Calculations on the complex formed by tin substituting for gallium and a gallium monovacancy ($\mathrm{Sn_{Ga}}$–$\mathrm{V_{Ga}}$) in GaAs (charge 0, spin 1, about Cs symmetry, nucleus: As with 3 Ga at 2.44 to 2.46 Å, 3.71 Å from the atom with the most spin, mean of 2 alike) with DD-PBE0 on HSE06 geometries (remark: probably depends on the cell's size; the isotropic part lacks core polarization) yield an A$_{iso}$(⁷⁵As) of 157 MHz and an axial hyperfine interaction parameter b for ⁷⁵As (where A∥ = a + 2b) of 43.8 MHz.